DFT results

[HISS] SiO2/Si(001) interface (model 3), Si dangling bond (backed by three Si, a centre of the Pb family) with Al in place of the Si near the interface, depth in Si = 0.9 Å, relative to interface 1 (remark: one site in one model; shallow levels aren't counted): Fermi-level-independent charge state within the band gap of Si = 0.00 e
[DFT-HSE06] Si on Hf's site near the interface of HfO2/SiO2 on Si(001), d = 0.2 Å into a-SiO2 from the second SiO2–HfO2 interface (#3), 6 O nearest neighbours (remark: one site in one model; shallow levels aren't counted): Fermi-level-independent charge state within the band gap of Si = 0.00 e